DFT results

[DD-r2SCANH] MgS2 (R-3m): calculated electronic band gap = 2.60 eV
[DFT-HSE06] SrMg2Sb2 (I4/mmm): calculated electronic band gap = 0.66 eV
[SCAN] YAgF4 (P4/mmm), on the lattice of LaAgF4: calculated electronic band gap = 3.00 eV
[DFT-HSE06] Ba2IrNiO6 (Fm-3m) (remark: doubtful): calculated electronic band gap = 1.72 eV